Computed values

crystal & case & theory & remark & r$_{min}$(Y–Te), charge state q = 0 [Å] & off-center displacement of Y (charge state 0) [Å] & r$_{min}$(Y–Te), charge state q = -1 [Å] & off-center displacement of Y (charge state -1) [Å] & r$_{min}$(Y–Te), charge state q = -2 [Å] & off-center displacement of Y (charge state -2) [Å] \\
\hline
alpha-molybdenum(IV) telluride & Y incorporated on the Mo sublattice (Y$_\text{Mo}$) & DD-RSH-CAM & this charge state isn't settled & 2.92 & 0.01 & 2.91 & 0.05 & 2.91 & 0.05 \\